Calculated properties

| Crystal | Case | Method | Remark | Average C-W distance in the surface bonds [angstrom] | Average Bader charge on each molecule's largest adsorbed fragment [e] | Dipole moment change per cell with respect to the uninhibited surface (positive end outward = positive) [e Å] |
|---|---|---|---|---|---|---|
| W (110), bare | full inhibitor layer of 1-hexyne (bound by BuCCH → C6H9* + ½ H2), 1.48 nm² supercell, coverage of 5.4 molecules/nm² | r²SCAN+rVV10 | the full layer's count is a toss-up | 2.20 | -1.44 | 1.16 |